Simulation summary

We ran r2SCAN+rVV10 on a neutral Cd-on-Sn antisite (site 3 of 5) in monoclinic CdSn5S6 in #6 (cell size N_atoms = 24) and found that its calculated max. energy gap near E_F is 0.852 eV and its calculated ε(lowest unoccupied) − ε(highest occupied) is 0.852 eV. When the (010) face of orthorhombic ScNb2VB4 in #38 (8.3 Å thin film) is calculated with DFT-PBEsol, the work function is 3.84 eV. When a W-for-Ta substitution in M'-type yttrium orthotantalate (1-in-4 replacement) is calculated with DFT-PBEsol, the unit cell dimension a is 5.106 angstrom, the b-axis length is 5.430 angstrom, the unit-cell edge length c is 5.275 angstrom, the average distance from the dopant site to its 6 nearest neighbors is 2.005 angstrom and the volumetric strain based on volume per atom is -0.093 %. We ran DFT-r2SCAN on the (100) face of orthorhombic SiWO4 in #65 (9.5 Å thin film) and found that its surface energy is 1.80 J m⁻². When the (110) face of tetragonal NbZrCN in #123 (4.5 Å thin film) is calculated with DFT (LDA), the work function is 3.16 eV. We ran DFT-PBEsol on a neutral Ni vacancy in orthorhombic CoNi2Si6 in #71 (relative to the pure elements, supercell of 36 atoms) and found that its E_f is 2.66 eV. We ran DFT-PBEsol on monoclinic AlGa5P3As3 in #8 and found that its ρ_calc is 4.485 g/cc, its average nearest-neighbour interatomic distance is 2.381 angstrom, its unit cell dimension a is 6.798 angstrom, its b-axis length is 11.77 angstrom, its unit-cell edge length c is 6.802 angstrom and its interaxial angle β in the conventional cell is 109.4 deg. When the (010) face of monoclinic BaSrRh4Ge4 in #12 (8.4 Å thin film) is calculated with DFT-PBEsol, the mean density of states in a window of roughly ±0.2 eV centred on E_F is 0.539 states/eV per atom. We ran SevenNet-l3i5 (machine-learned potential) on a neutral C interstitial in cubic ruthenium metal (Ru) in #225 (relative to the pure elements, supercell of 27 atoms) and found that its E_f is 1.03 eV. When a W-for-Nb substitution (3-fold site) in trigonal Ta2NbN3 in #143 (1-in-6 replacement) is calculated with DFT-r2SCAN, the mean density of states in a window of roughly ±0.4 eV centred on E_F is 0.138 states/eV per atom. We ran DFT-PBE on the (11-20) face of trigonal Li2F in #164 (5.8 Å thin film) and found that its calculated band gap is 0.00 eV. We ran DFT (LDA) on a neutral S-on-Se antisite (site 1 of 2) in trigonal GeSSe in #156 (cell size N_atoms = 24) and found that its calculated ε(lowest unoccupied) − ε(highest occupied) is 0.000 eV. We ran DFT-PBE on the (11-20) face of rhombohedral ordered InP0.5Sb0.5 in #166 (8.0 Å thin film) and found that its mean density of states in a window of roughly ±0.2 eV centred on E_F is 0.421 states/eV per atom. We ran HSE06@PBE on the (010) face of monoclinic BeCd4Se2Te3 in #8 (4.3 Å thin film) and found that its calculated minimum vertical band gap is 2.858 eV. When a 2D slab of orthorhombic ordered W0.5Mo0.5O3 in #38 (2-layer stack) is calculated with vdW-DF2 (remark: doubtful), the work function is 8.02 eV. When a 2D slab of rhombohedral SnSb2S2Te2 in #160 (2-layer stack) is calculated with DFT-r2SCAN (remark: doubtful), the electron affinity χ is 4.08 eV. When TiGe2O6 in C2 is calculated with DFT (LDA), the K_0 is 28 GPa. We ran DFT-PBE on a Ge-for-Mn substitution in a sheet of MnBi2Te4 (1-in-4 replacement) and found that its VBM depth below vacuum is 4.79 eV. We ran DFT-r2SCAN on the (11-20) face of rhombohedral AlTaCSi in #160 (6.1 Å thin film) and found that its average nearest-neighbour interatomic distance is 2.113 angstrom, its slab thickness between the outermost nuclei is 5.071 angstrom and its shortest interatomic distance is 1.966 angstrom. We ran rev-vdW-DF2 on the (0001) surface of Ga in R-3m (18.4 Å film) and found that its work function is 4.53 eV. Measurements on Ga (Cmce) find a work function of 4.1 eV. We ran DFT-PBE on the (010) face of orthorhombic PtPdGe2 in #31 (17.4 Å thin film) and found that its surface energy is 1.29 J m⁻². We ran DFT-r2SCAN on a neutral O vacancy in normal spinel dizinc stannate (cell size N_atoms = 28) and found that its calculated max. energy gap near E_F is 1.059 eV and its calculated ε(lowest unoccupied) − ε(highest occupied) is 1.059 eV. We ran DFT-PBEsol on luzonite-type In0.25Ga0.75P and found that its K_0 is 79 GPa. When orthorhombic Cs2PdPt2Se4 in #69 is calculated with DFT-r2SCAN, the harmonic mean of the directional hole effective masses is 1.021 m0 and the alloy formation enthalpy from the Fmmm parent compounds Cs2Pd3Se4 and Cs2Pt3Se4 is -4.180 meV atom⁻¹.